Computed values

* Al₂Si₂O₇ in P2₁/c: r2SCAN, from the elastic constants longitudinal elastic wave velocity of the polycrystalline aggregate 9.11 km/s, shear-wave speed in the polycrystal 5.23 km/s, elastic Debye temperature 789 K
* Mg₄HgS₅ in R3m: r2SCAN+rVV10 bulk modulus 61 GPa
* Fe₂B₂O₅ in P1̄: r2SCAN+U (remark: without scattering by spins) r2SCAN+U phonon thermal conductivity in the a direction at room temperature from Boltzmann transport theory 3.97 W/(m·K), κ_lat,b (300 K, BTE, r²SCAN+U) 3.96 W/(m·K), lattice thermal conductivity along the c axis at room temperature (BTE, r2SCAN+U) 3.48 W/(m·K), largest principal value of the r2SCAN+U BTE lattice thermal conductivity tensor at room temperature 4.56 W/(m·K), average lattice thermal conductivity of the isotopically pure crystal at room temperature (BTE, r2SCAN+U) 3.82 W/(m·K)
* double perovskite La₂MgMnO₆: r2SCAN+U average volume per atom 12 Å^3/atom
* Zn₃Ti₂O₇ in Cmc2₁: r2SCAN κL along the highest-κ direction at room temperature (r2SCAN, BTE) 3.03 W/(m·K)
* ZnSc₂O₂ in I4/mmm: isotropic Eliashberg theory in r2SCAN Tc (isotropic Migdal–Eliashberg) 0.0 K
* LaThN₂ in R3̄m: the bands' velocities (r2SCAN, with PBEsol's spin-orbit correction) plasma frequency ωp (r²SCAN, with any spin-orbit correction) 4.82 eV
* NaBa₂O in Cmme: r2SCAN+rVV10 shear modulus G 5 GPa, Young's modulus (Y) 14 GPa
* monazite-type PrVO₄: r2SCAN (remark: 4f moments left out) magnetic moment 0.0 μB per atom
* CuPO₄ in C2/c: r2SCAN+U average volume per atom 12 Å^3/atom
* Sr-åkermanite (Sr2MgSi2O7) in P-421m: r2SCAN formation enthalpy -3.2 eV atom⁻¹; vs measured: formation enthalpy -921.74 kcal/mol (298 K)
* Cu₃SeBr₂ in Imm2: linear response in r2SCAN λep 0.28